Computed values

DFT (PBEsol) gives the band of the bend of OH bonded to Hf and Si (one mode per cell) at the reacting site after the step Hf-O-H* + ZnEt2 → Hf-O-ZnEt* + C2H6 (earlier: HfCl4 binds at O-H and loses Cl as HCl, then H2O replaces the grafted group's Cl with OH, releasing HCl (three times)) on SiO2(101) (α-cristobalite, 4.9 single silanols/nm²) (cell covering 1.6 square nanometres) (remark: not checked against measurements; another conformer than in r2SCAN+rVV10; the product may have lower forms) an integrated IR absorption intensity per cell, polarised along the surface normal of 2.7 km/mol.